First-principles data

monoclinic Ba$_{2}$YMoO$_{6}$ (P2$_{1}$/c) was studied in r2SCAN+U, where its principal EFG component V$_{zz}$ at the Mo site equals 8.48 ×10²¹ V/m², its electric field gradient asymmetry η at the molybdenum nucleus equals 0.09, its magnitude of the Mo quadrupole coupling constant equals 4.51 MHz and its maximum molybdenum nuclear quadrupole resonance (NQR) frequency equals 1.35 MHz. trigonal Ti$_{10}$Ga$_{6}$N (P$\bar{3}$1m) was studied in DFT-r2SCAN, where its G-modulus equals 90.0 GPa, its Young's modulus equals 221 GPa, its Poisson's ratio ν equals 0.23, its ρ$_{calc}$ equals 5.79 g/cm³, its B equals 133 GPa and its A^U equals 0.12.